DFT results

(NH2 + H)/Si(100)-(2×1) with one pair on every dimer and all pairs oriented alike along the row, band of the Si-N stretch of NH2 bonded to Si (mixed with the motion of the slab's own bonds; 4 modes per cell), lateral cell size 1.2 nm² / PBEsol (remark: not checked against measurements) / out-of-plane IR intensity per cell 39 km/mol
β-Si3N4(0001) with 6.0 NH2 and 6.0 NH per nm², band of the wag of CH2 bonded to C and Si (mixed with the rock of CH3 bonded to C; one mode per cell) at the reacting site after the step N-H* + Si(nPr)Cl3 → N-Si(nPr)Cl2* + HCl, 1.5 nm² cell / r2SCAN+rVV10 (remark: not checked against measurements; the product may have lower forms) / out-of-plane IR intensity per cell 0.4 km/mol
α-cristobalite SiO2(101) with 4.9 single silanols per nm², band of the S-H stretch of SH bonded to Hf (one mode per cell) at the reacting site after the step O-HfCl3* + H2S → O-HfCl2(SH)* + HCl (earlier: HfCl4 binds at O-H and loses Cl as HCl), 1.6 nm² cell / rev-vdW-DF2 (remark: not checked against measurements; the product may have lower forms) / out-of-plane IR intensity per cell 0.1 km/mol
OH-covered monoclinic HfO2(-111) (2.3 terminal OH nm⁻², 2.3 bridging OH nm⁻²), band of the bend of OH bonded to two Hf (the higher in wavenumber of 2 such; 2 modes per cell) at the reacting site before the step OH* + EtSH → SEt* + H2O, lateral cell size 1.3 nm² / PBEsol (remark: not checked against measurements; rough, from few k-points) / IIR per cell (in-plane, x + y) 210 km/mol
hydroxyl-covered (0001) face of alpha-Al2O3 with 15.3 bridged OH groups/nm², band of the Al-O stretch of OH bonded to two Al (3 modes per cell) at the reacting site after the step O-H* + Hf(MeCp)2Me(OMe) → O-Hf(MeCp)2(OMe)* + CH4, lateral cell size 1.4 nm² / PBEsol (remark: not checked against measurements; the product may have lower forms) / out-of-plane IR intensity per cell 88 km/mol
(OH + H)/Ge(100)-(2×1) with one pair on every dimer and all pairs oriented alike along the row, band of the Hf-N stretch of N bonded to two C and Hf (mixed with the rock of CH3 bonded to N; 2 modes per cell) at the reacting site after the step O-H* + Hf(NMe2)4 → O-Hf(NMe2)3* + HNMe2, lateral cell size 1.3 nm² / PBEsol (remark: not checked against measurements; the product may have lower forms; rough, from few k-points) / IIR per cell (in-plane, x + y) 120 km/mol